Within r2SCAN, NaTbP2S6 (P-1) (remark: without LO-TO splitting) is found to have a highest-frequency Γ mode without LO–TO splitting of 623 cm⁻¹.

BaCaGe (Pnma) was studied in r2SCAN (remark: without LO-TO splitting), where its highest-frequency Γ mode without LO–TO splitting equals 181 cm⁻¹.

Within r2SCAN, AgAsS (Pnma) (remark: without LO-TO splitting) is found to have a highest-frequency Γ mode without LO–TO splitting of 394 cm⁻¹.

BaLaCuS3 (Pnma) was studied in r²SCAN+rVV10 (remark: without LO-TO splitting), where its highest-frequency Γ mode without LO–TO splitting equals 300 cm⁻¹.